Ru (P63/mmc), substitutional-interstitial Al-C pair (Al on the Ru site), cell with 96 lattice sites, defect–defect distance 4.51 Å, 1 bridging host atom, C 6-fold coordinated to Ru / r²SCAN (remark: not checked against measurements; the interaction reaches far, so further shells and periodic images may matter) / E_bind (> 0 attractive, < 0 repulsive) 0.103 eV
Cu (Fm-3m), B_i–F_Cu defect pair, 108-site cell, 1.42 Å separation, no common host neighbours, B with 4 Cu neighbours / RPBE on rescaled r2SCAN geometries (remark: not checked against measurements; the lone B has another site of nearly the same energy; the interaction reaches far, so further shells and periodic images may matter) / E_bind (> 0 attractive, < 0 repulsive) 0.829 eV
Cu/InSe monolayer with one upper-face Se monovacancy (one Cu atom, no substrate) / r2SCAN+rVV10 (remark: this method missed its lab check) / E_b at the lowest-energy site, relative to the free atom (positive = bound) 3.11 eV / transition-state energy relative to the isolated atom, for passage through the sheet -1.94 eV / energy of the Cu atom at its global minimum site, bulk Cu as reference 1.03 eV / saddle-point energy for Cu permeation through the sheet, relative to bulk Cu 2.19 eV / energy at the most stable site relative to an adatom on the pristine sheet -1.54 eV / relative energy of the pass-through transition state (zero: adatom on pristine sheet) -0.37 eV
one Bi atom on free-standing pristine monolayer 1H-NbS2 / RPBE on rev-vdW-DF2 geometries (remark: the same calculation in r2SCAN+rVV10 missed its lab check) / E_b at the lowest-energy site, relative to the free atom (positive = bound) 1.91 eV / transition-state energy relative to the isolated atom, for passage through the sheet 3.23 eV
one Bi atom on suspended single-layer 1H-WS2 with a vacancy cluster of one W plus three nearest-neighbour S atoms, cut from the top face / rev-vdW-DF2 on r2SCAN+rVV10 geometries (remark: the same calculation in r2SCAN+rVV10 missed its lab check) / E_b at the lowest-energy site, relative to the free atom (positive = bound) 2.51 eV / transition-state energy relative to the isolated atom, for passage through the sheet -0.78 eV / energy at the most stable site relative to an adatom on the pristine sheet -2.18 eV / relative energy of the pass-through transition state (zero: adatom on pristine sheet) -0.45 eV
Ti/1H-NbS2 free-standing monolayer with one S2 double vacancy, both S atoms of a column removed (one Ti atom) / rev-vdW-DF2 (remark: the same calculation in r2SCAN+rVV10 missed its lab check; a lower state that displaces an atom of the sheet isn't counted) / E_b at the lowest-energy site, relative to the free atom (positive = bound) 6.25 eV / energy of the Ti atom at its global minimum site, bulk Ti as reference -0.87 eV / energy at the most stable site relative to an adatom on the pristine sheet 0.80 eV
Nb single atom on freestanding graphene with a one-hexagon pore whose 6 edge atoms are singly passivated by F / rev-vdW-DF2 on r2SCAN+rVV10 geometries (remark: the same calculation in r2SCAN+rVV10 missed its lab check; a lower state that displaces an atom of the sheet isn't counted) / E_b at the lowest-energy site, relative to the free atom (positive = bound) 1.98 eV / energy at the most stable site relative to an adatom on the pristine sheet -0.51 eV
single Mg atom on freestanding pristine monolayer 1T-HfS2 / rev-vdW-DF2 on r2SCAN+rVV10 geometries (remark: the same calculation in r2SCAN+rVV10 missed its lab check; may not be converged) / E_b at the lowest-energy site, relative to the free atom (positive = bound) 1.27 eV / transition-state energy relative to the isolated atom, for passage through the sheet 2.41 eV